We ran GGA-PBEsol on cubic Hf2OsZn in Fm-3m, cubic and found that its bulk modulus B is 178 GPa.
We ran r²SCAN on tetragonal Li2SrHfO4 in I-42m, tetragonal and found that its G-modulus is 35 GPa and its elastic modulus is 91 GPa.
When the TiAl–GaP(110) interface is calculated with r²SCAN with HSE06 band edges (remark: this method failed a lab check: a barrier's change between two contacts on one III–V crystal; this method failed a lab check: a barrier's change between two nitrides or other such compounds on Si or Ge), the φ_Bn is 0.883 eV and the φ_Bp is 1.35 eV.
We ran r²SCAN+rVV10 with HSE06 band edges on cubic Xe(111) on tetragonal BaAu2O4(110) and found that its valence band step from BaAu2O4 to Xe is -1.91 eV and its conduction band step from BaAu2O4 to Xe is 2.06 eV.
When a film of tetragonal Ba4Sb2O(001) on cubic Si(110), fit 3 is calculated with r²SCAN+rVV10, the W_sep is 0.989 J/m², the minimum distance across the interface d_min is 2.63 Å and the interfacial dipole is -2.06 eV.
We ran r²SCAN+rVV10 on a film of cubic Fe(100) on hexagonal BeO(11-20) and found that its minimum distance across the interface d_min is 2.11 Å and its interfacial dipole is 0.365 eV.
We ran r²SCAN with hybrid band edges on amorphous Si2Ta2O9 in contact with 4H-SiC (remark: a learned potential made the glass; this method failed a lab check: barrier for electrons) and found that its conduction band offset (Si2Ta2O9 relative to 4H-SiC) is 1.04 eV.
When orthorhombic perovskite NaMgF3(001) on pyrochlore-type La2Zr2O7(110) is calculated with r²SCAN+rVV10 with HSE06 band edges, the valence band step from La2Zr2O7 to NaMgF3 is -3.24 eV and the conduction band step from La2Zr2O7 to NaMgF3 is 0.825 eV.